formula	system	theory	remark	result
ordinary Hf–O bond in the vicinity of the interface of amorphous HfO2 on amorphous InGa3Zn2O8	3.0 Å into the amorphous HfO2 from interface 1, total charge 0, reaction: among the atoms of Hf-O + HF, a step that breaks O-Hf, O-H, O-Hf, O-Hf, Hf-O, Hf-O and Hf-F and forms Zn-O, O-Hf, O-Hf, O-Hf, O-Hf, O-Hf, O-H, Hf-F, Hf-O, Hf-F and Hf-O	HSE	one path at one site in one model; a more direct path may be much lower; may include a change elsewhere in the stack; more than one step, with one saddle converged; not checked against measurements	ΔE_TS vs. neutral site + HF(g) 0.47 eV
regular Si-Si bonding site near the interface of Si(001) with Si4O5N2	0.1 Å into the amorphous Si4O5N2 from interface 2, total charge 0, reaction: Si-Si + HF → Si-F + H-Si	r²SCAN	one path at one site in one model; not checked against measurements	ΔE_TS vs. neutral site + HF(g) 1.54 eV; final-state energy relative to the isolated neutral site and gas-phase HF 0.50 eV
ordinary Si–O bond in the vicinity of the interface of amorphous HfO2 on amorphous SiO2	1.3 Å into the amorphous SiO2 from interface 1, total charge 0, reaction: Si-O + HF → Si-F + H-O	r²SCAN	one path at one site in one model; an end point may not be fully relaxed; more than one step, with one saddle converged; not checked against measurements	ΔE_TS vs. neutral site + HF(g) 1.21 eV
ordinary In–O bond in the vicinity of the interface of amorphous Al2O3 on amorphous In3GaZn2O8	1.7 Å into the amorphous In3GaZn2O8 from interface 1, total charge 0, reaction: among the atoms of In-O + HF, a step that breaks In-O, Zn-O, O-Al and O-H and forms Ga-F, In-O, In-O and O-H	r2SCAN+rVV10	one path at one site in one model; a more direct path may be much lower; not checked against measurements	ΔE_TS vs. neutral site + HF(g) 0.51 eV
regular Ge-O bond near the interface of GeO2 on Ge(001)	1.4 Å into the amorphous GeO2 from interface 1, total charge 0, reaction: Ge-O + HF → Ge-F + H-O	HISS	one path at one site in one model; may include a change elsewhere in the stack; not checked against measurements	ΔE_TS vs. neutral site + HF(g) 0.49 eV; final-state energy relative to the isolated neutral site and gas-phase HF -0.24 eV
vacant O site near the interface of SiO2 on the (001) surface of Si0.75Ge0.25 strained to Si	0.9 Å into the Si0.75Ge0.25 from interface 1, total charge 0, reaction: Si-Si + HF → Si-F + H-Si	RPBE	one path at one site in one model; not checked against measurements	ΔE_TS vs. neutral site + HF(g) 1.28 eV; final-state energy relative to the isolated neutral site and gas-phase HF -0.74 eV
regular Al-O bond near the interface of Al2O3 on Ga-terminated GaAs(001)	1.2 Å into the amorphous Al2O3 from interface 1, the upper cation-terminated (001) face of GaAs against Al2O3, total charge 0, reaction: Al-O + HF → Al-F + H-O	HSE	one path at one site in one model; the bonds that change differ from those named; may include a change elsewhere in the stack; not checked against measurements	ΔE_TS vs. neutral site + HF(g) 0.89 eV; final-state energy relative to the isolated neutral site and gas-phase HF -0.68 eV
a regular Hf-O bond near the interface of amorphous HfO2 on amorphous In2O3	2.0 Å into the amorphous HfO2 from interface 1, total charge 0, reaction: among the atoms of Hf-O + HF, a step that breaks In-O, In-O, In-O, In-O, In-O, Hf-O, Hf-O, Hf-F, Hf-O, Hf-O and Hf-F and forms In-O, In-O, In-O, In-O, Hf-O, Hf-O, Hf-F, Hf-F, Hf-O and Hf-O	HISS	one path at one site in one model; a more direct path may be much lower; may include a change elsewhere in the stack; not checked against measurements	ΔE_TS vs. neutral site + HF(g) 0.32 eV